bare (111)-oriented platinum surface, ordered monolayer of the sulfonic acid C12H26O3S (R-SO3H → RSO3* + ½ H2, R = dodecyl), 5 molecules per nm², 1 per cell
functional: r²SCAN+rVV10 on rev-vdW-DF2 geometries
remark: this kind of calculation missed its lab check; such changes were mostly too negative; includes a rearrangement of the surface
change in work function on coating: -2.42 eV

clean GaN(10-10) surface, ordered monolayer of the phosphonic acid C6H6F9O3P (R-PO(OH)2 → RPO3H* + H*, R = 1H,1H,2H,2H-perfluorohexyl, H* on a surface anion), 3.04 molecules per nm², 1 per cell
functional: optB88-vdW on rev-vdW-DF2 geometries
remark: this kind of calculation missed its lab check; such changes were mostly too negative; protons moved, so the layer isn't quite the equation's product
change in work function on coating (the step in the vacuum level, with no band bending): 2.33 eV